First-principles data

[r2SCAN] WCu4Al3 (P4/mmm), (110) slab, 3.9 Å thick: surface energy = 1.4 J/m2
[HSE12s] Nb3WMo6 (P2_1/m), (010) slab, 8.9 Å thick: theoretical band gap = 0.0 eV
[r2SCAN+D4] ordered In0.8Ga0.2As0.2Sb0.8 (Imm2), (100) slab, 9.0 Å thick: electron affinity = 4.0 eV
[PBEsol] Ir4Cu (I4/m), (101) slab, 9.6 Å thick: surface energy = 3.2 J/m2